First-principles data

formula, space group, system, functional, remark, result
amorphous Ga-Zn-O with Ga:Zn = 1:5, -, "Zn atom (bonded to 4 O; 3.38 Å from the defect) at interstitial H (charge -1; as a hydroxyl; nearest metals Zn at 2.3 Å, Zn at 2.5 Å, Zn at 2.8 Å, Zn at 3.0 Å and Zn at 3.4 Å)", HSE06 on r²SCAN geometries, "such values missed their lab check; a learned potential made the glass; metals trap two of the electrons, and in HSE06 such forms are almost never as stable as charge +1; includes a lasting rearrangement of the glass", quadrupole coupling C_Q of ⁶⁷Zn 46.7 MHz
coherently strained Al0.25Ga0.75N on GaN(0001), -, Ga atom (bonded to 1 H at 1.84 Å and 4 N at 1.97 to 2.04 Å; bonded to the added H; 4.2 Å into the Al0.25Ga0.75N from the interface at the Ga face (0001) of GaN) at interstitial H (charge -1; 4.8 Å into the Al0.25Ga0.75N from the interface at the Ga face (0001) of GaN) in a stack, PBEsol ΔSCF on HSE06 geometries, atoms' shifts narrowly missed their lab check; one small model of the interface; the alloy is an ordered stand-in; includes this model's interface dipole, core-level Ga 2p binding-energy shift (relative to the mean line inside the GaN without the defect) -0.56 eV; initial-state part of the Ga 2p shift (relative to the mean line inside the GaN without the defect) -0.59 eV; final-state (screening) part of the Ga 2p shift (relative to the mean line inside the GaN without the defect) 0.03 eV
(0001) face of beta-Si3N4 carrying 6.0 NH2 and 6.0 NH groups per square nanometer, -, "etch step (*N)2(*NH)Si(CF3) + HF(g) + H2O(g) → (*N)2SiF(CF3) + *NH2 + H2O(g) (HF breaking the Si-N back bond (to *NH), with H2O as the proton's relay), supercell cross-section 1.50 nm²", HSE06-D3(BJ)//r²SCAN+rVV10 with a ωB97M-V cluster correction, r2SCAN+rVV10 missed its lab check on barriers; a lower path may exist; a proton is already shared or passed in the adsorbed state; the path runs on past a lower adduct, "activation barrier (from the adsorbed state) 2.38 eV; overall barrier (largest rise from any state to a later one, desorption included) 2.56 eV"
HfF4 in amorphous form, -, "ligand transfer F* + HBr → Br* + HF, which hands Br to a top Hf atom (originally bonded to 6 F), 1.39 nm^2 surface supercell", transition-state theory on rev-vdW-DF2//r²SCAN+rVV10, r2SCAN+rVV10 missed its lab check on barriers; one site of one small amorphous model; the products lie above the transition state, "log10 of the rate of crossing the barrier in s⁻¹ (from the gas at 1 Torr, per free site, 150 °C) 1.9; log10 of the rate of crossing the barrier in s⁻¹ (from the gas at 1 Torr, per free site, 250 °C) 1.9; log10 of the rate of crossing the barrier in s⁻¹ (from the gas at 1 Torr, per free site, 350 °C) 2.0; log10 of the rate constant of crossing the barrier in s⁻¹ (from the adsorbed state, 150 °C) 8.6; log10 of the rate constant of crossing the barrier in s⁻¹ (from the adsorbed state, 250 °C) 9.4; log10 of the rate constant of crossing the barrier in s⁻¹ (from the adsorbed state, 350 °C) 10.0"
gaseous AlH2(PH3), -, name: dihydrido(phosphine)aluminium, binary-encounter-Bethe (BEB) theory on G0W0 levels//ωB97X-D3(BJ), not checked against measurements, electron energy at the peak of the ionization cross section 52 eV
alpha-Al2O3, R-3c, "W on Al's site, net spin 1 μB at charge +2 and 2 μB at charge +1", r2SCAN, a lower state was found; such energies were too low in their lab check, vertical emission energy if radiative (electron capture at charge +2) 3.51 eV; vertical photoionization energy (electron release from charge +1) 5.80 eV; vertical emission energy if radiative (hole capture at charge +1) 1.35 eV; vertical photoionization energy (hole release from charge +2) 3.64 eV
cubic TiN, "Fm-3m, #225", Cr on Ti's site at the coherent twin boundary through the cations on (111), r2SCAN, not checked against measurements, "segregation energy (on the site nearest the fault plane, negative if bound) 0.592 eV; change in the fault energy per 1% of sites (estimated for a dilute random solution) 8.9 mJ/m²"
gas-phase ligand-exchange reaction Ru(CH3)2Cl2 + Al(CH3)3 → Ru(CH3)3Cl + Al(CH3)2Cl, -, -, ωB97X-D3(BJ), -, reaction entropy at 298 K and 1 bar -19.8 J/(mol K); zero-point contribution to the reaction enthalpy 1.2 kJ/mol
amorphous In-Ga-O with In:Ga = 1:2, -, "O atom (neighbours Ga at 1.83 Å (which has 4 O), Ga at 1.85 Å (4 O), In at 2.09 Å (6 O); 3.5 Å from the defect) at an O vacancy (charge +2; the missing O was bonded to 1 In and 2 Ga; nearest metals In at 2.4 Å, Ga at 2.5 Å, Ga at 2.6 Å, Ga at 2.8 Å and Ga at 3.2 Å), 1 eV line broadening, absolute energy scale set by the measured peak of ZnO", r²SCAN with a full core hole, such values missed their lab check; a learned potential made the glass; includes a lasting rearrangement of the glass, onset of the O K-edge absorption (where the cross-section reaches 0.25 Mb) 532.74 eV; centroid of the O K-edge absorption (over 528 to 548 eV) 538.90 eV; peak energy of the O K-edge absorption (1st of 3 peaks) 535.0 eV; peak energy of the O K-edge absorption (2nd of 3 peaks) 538.8 eV; peak energy of the O K-edge absorption (3rd of 3 peaks) 544.8 eV
antipolar orthorhombic (Pbca) ZrO2 with Ga on 6.25% of the cation sites and compensating vacancies on 1.56% of the O sites, -, "clamped to the polar phase's (111) plane at 0% biaxial strain, in its own lowest orientation, one quasi-random Zr30Ga2O63 cell", r²SCAN+rVV10, -, volume per cation site 33.46 Å³; mean in-plane stress (positive if tensile) 0.2 GPa
cubic Ta, "Im-3m, #229", "interstitial He (He_i) diffusion, path: the lowest for long-range travel", r2SCAN, -, migration barrier 0.10 eV
the reaction Ta(NH2)Cp(CO)2* → TaCp(CO)2* + NH2* on N-terminated ε-TaN(10-11), -, -, harmonic transition-state theory on optB88-vdW//rev-vdW-DF2, the same calculation in rev-vdW-DF2 missed its lab check on barriers; further bonds break past the saddle, log10 of the forward rate constant in s⁻¹ (200 °C) 8.1; log10 of the forward rate constant in s⁻¹ (300 °C) 9.0; log10 of the forward rate constant in s⁻¹ (400 °C) 9.6
SiHMe3 adsorbed on bare bixbyite Y2O3(111), -, 0.52 intact molecules per nm², r²SCAN+rVV10, "at best metastable, as a reacted form is lower in r2SCAN+rVV10", shortest bond from adsorbate H to surface Y 2.56 Å; largest change in Si-H bond length on adsorption 0.021 Å; largest change in Si-C bond length on adsorption -0.013 Å
cubic MgO, "Fm-3m, #225", "Mg-site Li paired with Mg-site Ga, charge 0, atom: O with 1 Ga at 1.99 Å, 4 Mg at 2.06 to 2.17 Å and 1 Li at 2.19 Å, 2.0 Å from the defect", PBEsol ΔSCF on r²SCAN geometries, such values missed their lab check, core-level O 1s binding-energy shift (relative to the perfect crystal) 0.08 eV
amorphous HfO2 with 6.7 F per nm², -, "F atom (bonded to Hf of the surface) of reacted HF (split into F (on Hf) and H (on O)), coverage 0.84 per nm²", HSE06 ΔSCF on r²SCAN+rVV10 geometries, "not checked against measurements; one small patch, and a learned potential made the glass; the surface is metastable, as it has a lower form; other products may be lower", core-level F 1s binding-energy shift (relative to F bonded to H in gaseous HF) -4.97 eV
a-InGaZnO4 cooled at a rate of 270 × 10¹² K/s, -, metal with a share of the trapped electrons at interstitial H (charge -1; with two electrons trapped on metals), HSE06 on r²SCAN geometries, "such values missed their lab check, which had only other elements; a learned potential made the glass; some sites may ionize in a larger cell; some sites aren't minima in HSE06; some sites include a lasting rearrangement of the glass; most sites are probably less stable than at charge +1", size of the quadrupole coupling C_Q of ¹¹⁵In (mean over 38 sites where that is In) 320 MHz; size of the quadrupole coupling C_Q of ¹¹⁵In (lowest of 38 sites where that is In) 114 MHz; size of the quadrupole coupling C_Q of ¹¹⁵In (highest of 38 sites where that is In) 572 MHz; scatter (1σ) of the size of the quadrupole coupling C_Q of ¹¹⁵In (over 38 sites where that is In) 87 MHz; size of the quadrupole coupling C_Q of ¹¹⁵In (mean over the 18 sites where it's bonded to 4 O) 298 MHz
monolayer MoSe2, -, "etch step ClF3(g) → ClF2 (near the surface, with no covalent bond to it) + F (on 1 Se), where the ClF2 is held as an anion (ClF3 breaking its Cl-F bond), 1.51 nm² cell", r²SCAN+rVV10, -, F-Cl distance at the transition state (a bond that the reaction breaks) 1.82 Å
gaseous ZrH(vinyl)3, -, name: hydridotrivinylzirconium, binary-encounter-Bethe (BEB) theory on G0W0 levels//ωB97X-D3(BJ), not checked against measurements, "electron-impact ionization rate coefficient (Maxwellian electrons, kT = 2 eV) 9.1e-16 m³/s; electron-impact ionization rate coefficient (Maxwellian electrons, kT = 3 eV) 6.5e-15 m³/s; electron-impact ionization rate coefficient (Maxwellian electrons, kT = 5 eV) 3.7e-14 m³/s; electron-impact ionization rate coefficient (Maxwellian electrons, kT = 10 eV) 1.7e-13 m³/s"
polar Pca2_1 Hf0.5Zr0.5O2(111) slab between the (0001) faces of two ruthenium electrodes shorted together, -, "6 cation planes thick, ordered alloy, hcp Ru strained to fit the film, single domain, polarization counted from cubic fluorite, with Ga in place of all the outermost cations and 1/2 O removed for each outermost cation at its top interface, polarized toward the top interface", r²SCAN+rVV10, the same calculation in HSE06 missed its lab check; an interface reacted, electron barrier (interface that the polarization points away from) 1.85 eV; electron barrier (interface that the polarization points toward) 2.70 eV; hole barrier (interface that the polarization points away from) 2.73 eV; hole barrier (interface that the polarization points toward) 1.88 eV
polar o-Hf0.25Zr0.75O2 with 12.5% of the cations replaced by Sc and 3.12% of the O sites left vacant as compensation, -, "σ = 0, single SQS configuration, Zr21Hf7Sc4O62", r²SCAN+rVV10, -, density 6.694 g/cm³; effective polar phonon frequency 260 cm-1
diamond-cubic Ge, Fd-3m, "Ir on Ge's site, charge -1, no free-carrier scattering, 1e20 defects/cm³", HSE06 (partly with r²SCAN force constants) + T-matrix and Boltzmann transport, "the same calculation in r2SCAN missed its lab check on dopants that give free carriers; rough, as its electronic state depends on the k-points; rough, as an atom is too loosely held to be harmonic; the force constants are rough", mean phonon-defect scattering rate (0.5 THz) 36 ns⁻¹; mean phonon-defect scattering rate (1 THz) 42 ns⁻¹; mean phonon-defect scattering rate (1.5 THz) 31 ns⁻¹; mean phonon-defect scattering rate (2 THz) 90 ns⁻¹; mean phonon-defect scattering rate (3 THz) 71 ns⁻¹; mean phonon-defect scattering rate (4 THz) 27 ns⁻¹
WO3, P21/c, interstitial Pd, DD-RSH-CAM, a lower state may be missing; less sure for a partly filled d or f shell; a charge may not be stable; this method missed its lab check, transition level above valence band (+3/+2) 2.13 eV; transition level below conduction band (+3/+2) 1.73 eV; transition level above valence band (+2/+1) 2.33 eV; transition level below conduction band (+2/+1) 1.53 eV
clean Ru(0001), -, "gain peak (mostly the umbrella of CH3 bonded to Si) in the infrared difference spectrum (after less before, reacting groups only, field normal to the surface, 20 cm-1 line width) of the step SiHMe3 → SiMe3* + H*, supercell cross-section 1.0 nm²", r²SCAN+rVV10, not checked against measurements; the product may have lower forms, "infrared intensity gained (per cell, as that of one line of the same height) 1.7 km/mol"
clean Mo(110), -, "C atom (bonded to 2 C and Si, and to Mo of the surface) of intact adsorbed SiPh(OMe)3, adsorbate coverage of 0.65 per nm²", PBEsol ΔSCF on r²SCAN+rVV10 geometries, "its lab check passed, but had no case like this", "core-level C 1s binding energy (from the Fermi level, calibrated to one measured line) 284.16 eV"
amorphous SiO2 surface with 4.1 OH groups per nm², -, "band of the Si-O stretch of O bonded to Hf and Si (mixed with the bend of OH bonded to Si; 2 modes per cell) at the reacting site before the step O-H* + O-Hf(NEtMe)3* → (O)2Hf(NEtMe)2* + HNEtMe (earlier: Hf(NEtMe)4 binds at O-H and loses NEtMe as HNEtMe), supercell cross-section 1.5 nm²", r²SCAN+rVV10, "one small patch, and a learned potential made the glass", mean length of the stretching bonds 1.612 Å; Cartesian force constant between the bond's two atoms (along the bond) 26.2 eV/Å²; share of the named motion in the band 31 %
HCOOH adsorbed on Cl-precovered Ir(111) with 7.8 Cl atoms per nm², -, cell cross-section 1.03 nm^2, rev-vdW-DF2, the search may have missed a lower arrangement of the layer, longest O-C bond length within the adsorbate 1.35 Å; C-H bond length within the adsorbate 1.11 Å; O-H bond length within the adsorbate 0.99 Å
gas-phase proton-transfer reaction BBr2Cl + HCl → BBrCl2 + HBr, -, -, ωB97X-D3(BJ), -, "activation entropy at 298 K and 1 bar (from separated reactants, singlet path) -138.4 J/(mol K); zero-point contribution to the activation enthalpy (from separated reactants, singlet path) -4.0 kJ/mol"
orthorhombic NiSi, "Pnma, #62", "randomly placed Mg atoms on Si sites, 12.0 defects per 100 lattice sites, i.e. 24% of the Si sublattice, static lattice, directionally averaged", r²SCAN + Kubo-Greenwood on PBEsol geometries, "a cell changed shape, which a film might not allow", residual resistivity 110 μΩ cm; residual resistivity per defect concentration 9.2 μΩ cm per % of sites
amorphous 1:3:2 indium-gallium-zinc oxide, -, "Ga atom (neighbours O at 1.83, 1.83, 1.85 and 1.95 Å; nearest metal Ga at 2.95 Å; 2.27 Å from the defect) at interstitial H (charge +1; as a hydroxyl; nearest metals Ga at 2.3 Å, Zn at 2.4 Å, Zn at 2.5 Å, Zn at 2.7 Å and Ga at 2.9 Å)", LAK on r²SCAN geometries, such values missed their lab check; a learned potential made the glass; includes a lasting rearrangement of the glass, quadrupole coupling C_Q of ⁷¹Ga 26.1 MHz; field-gradient asymmetry η 0.48
Si(001)(2×1)-H, -, "band of the bend of SiH bonded to three Si (2 modes per cell) at the reacting site before the step H* + H* → H2(g) (at neighbouring atoms of two dimers in one row (Si-H and Sn-H)), supercell cross-section 2.4 nm²", PBEsol, "not checked against measurements; rough, from few k-points", "infrared intensity (per cell, summed over both in-plane directions) 810 km/mol"
AsH3 on the fluorinated (111) surface of bixbyite In2O3 carrying 3.4 bridging F atoms per nm², -, "coverage 0.56 per nm², reacted: split into AsH2 (on O) and H (on O), 1 As-H bond opened", r²SCAN+rVV10, "not checked against measurements; electrons probably enter the slab's conduction band, so it's sensitive to the cell and method; other products may be lower", reactive adsorption energy from the gas (negative if exothermic) -0.57 eV
Ruddlesden-Popper phase Ca5Ti4O13, -, "Cmc2_1 relaxed to zero stress, ideal-RP-cell axes with a ≤ b, single domain, constant strain, 0 K", PBEsol, "the same calculation in r2SCAN+rVV10 missed its lab check; the cell is polar, so this may be a frozen ferroelectric's response", "permittivity between fields of ±1 MV/cm (along b) 149; polarization induced by 1 MV/cm (along b, in the stiffer sense) 12.70 μC/cm²; energy density stored at 1 MV/cm (along b, in the stiffer sense) 4.19 J/cm³; polarization induced by 1 MV/cm (along b, in the softer sense) 13.54 μC/cm²; energy density stored at 1 MV/cm (along b, in the softer sense) 5.79 J/cm³"